Computed values

PBEsol predicts that CN4Si2 (Aea2) (+2.4% uniaxial strain along [100], other dimensions held) has an energy relative to the unstrained cell of 4.339 meV/atom and a uniaxial stress, positive in tension of 4.442 GPa. PBEsol gives SrTiO3 (R-3) (+1.5% biaxial strain in the (10-10) plane) an energy relative to the unstrained cell of 3.645 meV/atom and a mean in-plane stress, positive in tension of 2.952 GPa. r²SCAN+SOC predicts that β-O2Pb (+1.5% biaxial strain in the (110) plane) has an energy relative to the unstrained cell of 7.288 meV/atom and a mean in-plane stress, positive in tension of 5.339 GPa. r²SCAN+D3(BJ) gives alpha-As2Te3 (C2/m) (-2% biaxial strain in the (001) plane) an energy relative to the unstrained cell of 4.755 meV/atom and a mean in-plane stress, positive in tension of -1.368 GPa.